compound & system & theory & remark & common logarithm of the elementary-step rate constant in s⁻¹ at 25 °C, referenced to the adsorbed state & common logarithm of the elementary-step rate constant in s⁻¹ at 250 °C, referenced to the adsorbed state \\
\hline
SiO$_{2}$(101) (α-cristobalite) with 4.9 F nm⁻² & etch step (*O)2SiF2 + Cl(g) → (*O)SiClF2 + *O• (Cl• breaking the Si-O back bond, from the Si side; once the site has reacted with 1 HF), surface unit cell of 1.63 nm² & transition-state theory on HSE06-D3(BJ)//r2SCAN+rVV10 & this method missed its lab check on barriers; semilocal DFT tends to lower or remove radicals' barriers & -15.2 & -3.4 \\